LaCu₃O₄ in Pm3̄n, cubic, (110) surface plane by RPBE => E_ads(O) from RPBE 2.12 eV, ΔE_OH* (RPBE) 0.57 eV, DFT-RPBE adsorption energy of atomic oxygen minus that of OH 1.55 eV
DyTcFe in Imma, orthorhombic by DFT (r2SCAN) => average vacancy-set energy 2.43 eV
O3-NaVO₂ by r2SCAN+U => volume per atom 10.4 Å3/atom
K₃Mg₂Cl₇ in I4/mmm, tetragonal, (001) surface plane by r2SCAN+rVV10 => E_vac − E_VBM 6.60 eV
Ra5YO6 in C2/m by DFT (r2SCAN) => shear elastic modulus 35 GPa, modulus of elasticity 91 GPa
Pd₃S in Cmcm, orthorhombic, (112) surface plane by DFT (r2SCAN) => surface energy γ 1.02 J m⁻²
murdochite-type Ni₆MnO₈ in Fm3̄m, cubic, (100) surface plane by r2SCAN+U => NH₃ adsorption energy at a metal or metalloid cation site -0.97 eV
IrO2 in P42/mnm, neutral O vacancy by DFT (r2SCAN) => change in total supercell magnetisation on introducing a vacancy 0.00 μ_B
BaIn₂Se₄ in Fddd, orthorhombic, (001) surface plane by r2SCAN+rVV10 => surface energy γ 0.51 J m⁻²
TiSnO₄ in Cmmm, orthorhombic, substitutional Al on the Ti site (Al_Ti) by r2SCAN, against HSE06's band edges => acceptor energy level E_A measured from the top of the valence band 0.69 eV, trap depth of the deepest defect level, relative to the nearest band edge 0.69 eV
β-CdP₂ by HSE06 with spin-orbit coupling where it matters, at 300 K => m*_DOS,h (HSE06) 1.83 mₑ
Mn2Ni in Pnma by DFT (r2SCAN) => bulk elastic modulus 114 GPa
Zr₄Zn₂O in Fd3̄m, cubic, (111) surface plane by DFT (r2SCAN) => r2SCAN E_ads(CH₄, molecular) -0.13 eV
orthorhombic Pt₃Si, (110) surface plane by DFT (r2SCAN) => surface energy γ 1.62 J m⁻²
MnSbS₃ in C2/m, monoclinic by r2SCAN+rVV10 => net spin moment 0.00 μB/atom
RhGeTe in Pbca, orthorhombic by DFT (r2SCAN) => bulk elastic modulus 119 GPa